CsLaZr2O6 (space group Amm2) by PBE => E_form -3.12 eV per atom
Sn6SiGe (space group P-4m2, #115), 2/2 superlattice by PET-MAD-S 1.6 (machine-learned potential) => E_form 0.07 eV per atom
BiAsSe2Te, 2D sheet by r²SCAN (remark: doubtful: it includes the strain energy of another functional's geometry) => E_form -0.20 eV per atom
Ag4CoCuSn2 (space group Pm, #6), 2/2 superlattice by PET-OMat-S (machine-learned potential) => E_form 0.11 eV per atom
HgZnSeS (space group P3m1, #156), 3/3 superlattice by MACE-MPA-0 (machine-learned potential) => E_form -0.42 eV per atom
PdIr (space group P-3m1, #164), 2/2 superlattice by PBE => E_form 0.08 eV per atom
Zr3Nb3Hg2 (space group P321, #150), 3/3 superlattice by SevenNet-0 (machine-learned potential) => E_form 0.04 eV per atom
CaLaPbSn5 (space group Pmmm, #47), 2/2 superlattice by PBE (remark: doubtful: it includes the strain energy of another functional's geometry) => E_form -0.45 eV per atom